When an adatom of O on free-standing monolayer ZrNCl (β) is calculated with HSE06 (remark: one charge is never the lowest in HSE06 (negative U); a charge is only barely stable; such values missed their lab check), the transition level above valence band (-1/-2) is 2.79 eV, the transition level below conduction band (-1/-2) is 0.10 eV and the transition level relative to the vacuum level (-1/-2) is -4.64 eV. When the point defect Cu(i) in dysprosium oxide (Ia-3) is calculated with DD-RSH-CAM (remark: a lower state may be missing; the carriers may be the host's own; less sure for a partly filled d or f shell; the host's gap may be too wide; this method missed its lab check), the transition level above valence band (+3/+2) is 0.58 eV, the transition level below conduction band (+3/+2) is 6.16 eV, the transition level above valence band (+2/+1) is 3.02 eV, the transition level below conduction band (+2/+1) is 3.72 eV, the transition level above valence band (+1/-1) is 5.84 eV and the transition level below conduction band (+1/-1) is 0.90 eV.